DFT results

HSE06 ΔSCF on r2SCAN+rVV10 geometries gives an O atom (bonded to C, and to Al of the surface) of intact adsorbed acetic acid on OH-terminated amorphous Al₂O₃ (7.2 OH nm⁻²) (coverage = 0.90/nm2) (remark: not checked against measurements; one small patch, and a learned potential made the glass; the surface is metastable, as it has a lower form) an O 1s binding energy shift relative to O bonded to C in gas-phase AcOH of -0.04 eV. transition-state theory on r2SCAN+rVV10 predicts that the reaction Te (adatom) + Ge (top layer) → Te (top layer) + Ge (adatom) (an adatom's exchange into the top layer) on clean Si(001)-2×1, with its top layer of Ge (2.36 nm² cell) (remark: not checked against measurements) has a log₁₀ of the first-order rate constant for barrier crossing at 400 °C, in s⁻¹ of 4.5, a log₁₀ of the first-order rate constant for barrier crossing at 600 °C, in s⁻¹ of 6.4, a log₁₀ of the first-order rate constant for barrier crossing at 800 °C, in s⁻¹ of 7.6 and a log₁₀ of the first-order rate constant for barrier crossing at 1000 °C, in s⁻¹ of 8.5. HSE06-D3(BJ)//r2SCAN+rVV10 predicts that the reaction O-SiMe3* + BCl3 → O-BCl2* + SiMe3Cl (inhibitor's displacement; following O-H* + SiMe3(NMe2) → O-SiMe3* + HNMe2; the grafted Si is bonded to one O of the surface) on silanol-terminated SiO₂(101) in the α-cristobalite structure, αOH = 4.9 OH/nm² (single silanols only) (lateral cell area of 1.63 nm²) (remark: not checked against measurements) has a surface reaction barrier from the adsorbed reactant, E_act of 1.93 eV, an apparent activation energy (TS relative to the separated reactants) of 1.22 eV, a reverse reaction barrier relative to the adsorbed product state of 2.14 eV and an overall reaction barrier, maximum energy rise from any state to a subsequent state, including product desorption of 1.93 eV. In the lab, GaP (zincblende, F-43m) shows a defect level below the conduction band of 0.082 eV (for Si, donor, Ga site). G₀W₀@r2SCAN + r2SCAN relaxation energies gives Si_{Ga} in zincblende GaP (remark: not converged with the cell's size; not checked against measurements) a donor level (+/0) above Ev of 2.19 eV. HSE06 on r2SCAN geometries gives an O atom (bonded to 2 In and 2 Ga; 2.74 Å from the defect) at interstitial H (charge -1; as a hydroxyl; nearest metals Ga at 2.5 Å, In at 2.6 Å, Ga at 2.6 Å, In at 2.8 Å and Ga at 2.9 Å) in non-crystalline In-Ga oxide of metal composition In:Ga = 1:2 (remark: such values missed their lab check; a learned potential made the glass; metals trap two of the electrons, and in HSE06 such forms are almost never as stable as charge +1; includes a lasting rearrangement of the glass) a ¹⁷O quadrupolar coupling constant C_Q of 3.51 MHz. ωB97X-D3(BJ) predicts that gaseous InCl2(NiPr2)⁺ (doublet, cation of: dichloro(diisopropylamido)indium) has a distance from the indium centre to a ligand chlorine atom of 2.257 Å, an indium–nitrogen distance of 2.142 Å, an angle subtended at In by two Cl atoms of 137 ° and a Cl–In–N angle of 112 °. r2SCAN+rVV10 predicts that a free-standing rutile (P42/mnm) SnO₂(001) slab with 16 cation layers (unpassivated) (remark: not checked against measurements) has an effective CN in cation plane 7, numbered from the surface inward and averaged over both faces of 6.0 and an effective CN in cation plane 8, numbered from the surface inward and averaged over both faces of 6.0. r2SCAN ΔSCF on r2SCAN+rVV10 geometries predicts that a C atom (bonded to H and 2 C; one of 5 alike) of intact adsorbed aniline on bare a-InGaZnO₄ surface (coverage = 0.86/nm2) (remark: not checked against measurements; one small patch, and a learned potential made the glass) has a core-level C 1s binding-energy shift (relative to C bonded to H and 2 C in gaseous aniline, 1.39 and 1.40 Å from its heavy neighbours) of 0.96 eV, an initial-state part of the C 1s shift (relative to C bonded to H and 2 C in gaseous aniline, 1.39 and 1.40 Å from its heavy neighbours) of 2.00 eV and a final-state (screening) part of the C 1s shift (relative to C bonded to H and 2 C in gaseous aniline, 1.39 and 1.40 Å from its heavy neighbours) of -1.04 eV. PBE0-D3(BJ)//ωB97X-D3(BJ) predicts that the gas-phase dissociative ionization e⁻ + Et2S → CH3CH2SCH2⁺ + CH3 + 2 e⁻ (parent molecule: diethyl sulfide) (remark: not checked against measurements) has a thermodynamic energy threshold E_thr at 0 K of 10.27 eV. r2SCAN gives amorphous indium gallium zinc oxide (In:Ga:Zn = 1:3:2 in atomic ratio) with interstitial hydrogen (+1 charge state, Ga–OH–In hydroxyl, d(Ga–O) = 1.88 Å, d(In–O) = 2.14 Å, d(H···O) = 1.65 Å to the next O) (remark: a learned potential made the glass; this method's wavenumbers just missed their lab check) a ν_O-H (harmonic) of 2887 cm-1, an O–H distance of 1.007 Å and a Bader charge of H of 0.64 e. r2SCAN-D4//ωB97X-D3(BJ) gives the gas-phase dissociative electron attachment e⁻ + ZnEt(OSiMe3) → Zn(OSiMe3) + C2H5⁻ (remark: not checked against measurements) a thermodynamic energy threshold E_thr at 0 K of 3.22 eV. rev-vdW-DF2//r2SCAN+rVV10 predicts that the reaction MoO2Cl2 → MoO2Cl* + Cl* on pristine Pt(111) (slab cell with a surface area of 1.07 nm²) (remark: r2SCAN+rVV10 missed its lab check on barriers; a higher saddle may lie on the way; a lower path may exist; its electronic state is in doubt) has an apparent barrier (transition state vs. separated reactants) of -1.09 eV. r2SCAN gives O_{C} in 4H-SiC (most stable geometry for each charge state) (remark: not checked against measurements) a relaxation volume for q = +2, EF at the VBM of -1.2 Å^3, a relaxation volume in charge state +2 with the Fermi level at the conduction band minimum of -0.5 Å^3, a biaxial strain coefficient of the formation energy ((001) plane, tensile strain positive) in charge state +2, Fermi energy at the valence-band maximum of -43 meV/% and a formation energy strain slope, uniaxial tension ∥ [100], q = +2, EF − E_VBM = 0 of -17 meV/%. r2SCAN+rVV10 predicts that wurtzite Al₀.₆₇Sc₀.₃₃N doped with 8.33% Y on the cation sites (zero pressure, single Al₂₈Sc₁₆Y₄N₄₈ SQS realization, uniform (no nucleation or domain walls) switching through the layered hexagonal structure) has a switched charge density along c divided by two (Ps) of 101.2 μC/cm2, a mean anion–cation relative displacement of 1.003 Å and a Z* of an anion averaged over its travel of -3.03 e. r2SCAN ΔSCF on r2SCAN+rVV10 geometries predicts that a surface Ru atom (bonded to 9 Ru, and to 2 O of the adsorbate; 0.1 Å above the adsorbate-free surface's top heavy atom; one of 2 alike) beside intact adsorbed RuO4 on bare Ru(0001) surface (coverage = 0.99/nm2) (remark: its lab check passed, but had no case like this; partly dissociated, with a bond stretched by over 18%; at best metastable, as a reacted form is lower) has a Ru 3d5/2 core-level binding energy relative to EF (calibrated against one experimental peak) of 280.23 eV, a Ru 3d5/2 relative binding energy (substrate line set to zero) of 0.24 eV, an initial-state contribution to the Ru 3d5/2 core-level shift relative to the substrate peak of 0.30 eV and a Ru 3d5/2 final-state shift vs. the substrate line of -0.06 eV. transition-state theory on rev-vdW-DF2//r2SCAN+rVV10 gives the reaction C4H9S* + H2O → BuSH + OH* at a full inhibitor layer of butanethiol (bound by BuSH → C4H9S* + ½ H2; 6.1 per nm²) on pristine Cu(111) (supercell area 1.48 nm², p_gas = 10 Pa) (remark: r2SCAN+rVV10 missed its lab check on layers' densities and losses; a higher saddle may lie on the way) a log10 of the site-normalised net rate (s⁻¹) at 150 °C, parallel reactions not considered of -11.5, a log10 of the site-normalised net rate (s⁻¹) at 250 °C, parallel reactions not considered of -8.4, a log10 of the site-normalised net rate (s⁻¹) at 350 °C, parallel reactions not considered of -6.8 and a log10 of the site-normalised net rate (s⁻¹) at 450 °C, parallel reactions not considered of -5.7.